HgP2 (P43212) by r²SCAN (remark: no self-trapped carrier was found) → hole self-trapping energy 0.00 eV